First-principles data

## VFeSb (space group No. 164)
DFT-PBE results
net magnetic moment μ: 0.07 μB per atom

## BaSn(SO₄)₂ (space group No. 82)
DFT-PBE results
net magnetic moment μ: 0.00 μB per atom

## LaMnBiO (space group P4/nmm)
r²SCAN+rVV10 results
net magnetic moment μ: 0.00 μB per atom

## ordered LiBr₀.₂Cl₀.₈ (space group No. 160)
DFT-PBE results
net magnetic moment μ: 0.00 μB per atom

## Lu₂CuPS₂ (space group No. 160)
DFT (r2SCAN) results
net magnetic moment μ: 0.00 μB per atom

## CaRhP (space group No. 109)
DFT (r2SCAN) results
net magnetic moment μ: 0.00 μB per atom

## AgPbF₄ (space group No. 140)
DFT (r2SCAN) results
net magnetic moment μ: 0.00 μB per atom

## BiAlO3 (space group Cm)
r²SCAN+rVV10 results
net magnetic moment μ: 0.00 μB per atom